Within r2SCAN shifted to the HSE06 gap, YInF6 (Fm-3m) is found to have a RI (long-wavelength limit) of 1.37, a high-frequency dielectric constant of 1.89, a refractive index at 589 nm of 1.38, an Abbe number of 88, an energy at which direct absorption first reaches 1 per micrometre of 8.83 eV and a theoretical absorption onset relative to the band gap of 0.53 eV. BiAg4F8 (R-3m) was studied in r²SCAN, where its mean Ag Bader volume equals 18.4 Å3, its mean Bi Bader volume equals 18.1 Å3 and its mean F Bader volume equals 15.5 Å3. Within r²SCAN, Zn2Pd2La3Si4 (Immm) is found to have a reflectance trough wavelength of 390 nm and a reflectance at the local minimum of the reflection spectrum of 36 %. Within r²SCAN, Ga8RuSc2 (P4/mmm) is found to have a Sc 3d partial density of states at the Fermi level per eV per Sc atom of 0.38, a Ru 4d partial density of states at the Fermi level per eV per Ru atom of 0.50, a Ga 4s partial density of states at the Fermi level per eV per Ga atom of 0.037 and a Ga 4p partial density of states at the Fermi level per eV per Ga atom of 0.17. Cs3BrCl2 (P-3m1) was studied in HSE06, where its theoretical smallest direct gap equals 5.80 eV, its theoretical band gap including spin-orbit coupling equals 5.63 eV and its theoretical minimum direct band gap with spin-orbit coupling equals 5.63 eV. VPaSiO6 (P312) was studied in HSE06, where its theoretical energy gap equals 2.8 eV. Ru2Ba3O7 (Cmmm) was studied in r2SCAN+rVV10, where its principal EFG component Vzz at the Ru site equals 2.73 ×10²¹ V/m², its ruthenium electric field gradient (EFG) asymmetry parameter equals 0.19, its absolute value of the nuclear quadrupole coupling constant of ruthenium equals 30.4 MHz and its highest Ru NQR frequency equals 9.04 MHz. Within r2SCAN+U, NiBa2Te4O10Cl2 (P-1) is found to have an absolute value of the nuclear quadrupole coupling constant of nickel of 24.2 MHz, a highest Ni NQR frequency of 12.6 MHz, a principal EFG component Vzz at the Cl site of 5.18 ×10²¹ V/m², a chlorine electric field gradient (EFG) asymmetry parameter of 0.23, an absolute value of the nuclear quadrupole coupling constant of chlorine of 10.2 MHz and a highest Cl NQR frequency of 5.16 MHz. Ga2Ni2ScLa (P-3m1) was studied in r²SCAN, where its plasma frequency equals 3.43 eV, its root mean square (RMS) electron velocity on the Fermi surface equals 3.16 ×10⁵ m/s, its ρ0λ product equals 15.2 ×10⁻¹⁶ Ω m², its smallest principal plasma frequency equals 2.87 eV, its maximum Drude plasma frequency equals 3.68 eV and its ρλ product along the best axis equals 14.4 ×10⁻¹⁶ Ω m². Within r2SCAN+rVV10, PaOCl (R-3m) is found to have a mean atoms-in-molecules (AIM) charge on Pa of 2.13 e, a mean atoms-in-molecules (AIM) charge on O of -1.39 e and a mean atoms-in-molecules (AIM) charge on Cl of -0.72 e. Mo4ThK4O16 (I41/a) was studied in r²SCAN, where its Mo 4d PDOS per atom integrated over occupied states equals 3.4, its DOS-weighted average of E − E_VBM over occupied Mo 4d states equals -3.25 eV, its O 2p PDOS per atom integrated over occupied states equals 4.8 and its DOS-weighted average of E − E_VBM over occupied O 2p states equals -1.56 eV. Within r²SCAN, CrMoC (P21/c) is found to have a principal EFG component Vzz at the Mo site of -8.82 ×10²¹ V/m², a molybdenum electric field gradient (EFG) asymmetry parameter of 0.91, an absolute value of the nuclear quadrupole coupling constant of molybdenum of 4.69 MHz, a highest Mo NQR frequency of 1.26 MHz, a principal EFG component Vzz at the Cr site of 2.69 ×10²¹ V/m² and a chromium electric field gradient (EFG) asymmetry parameter of 0.83.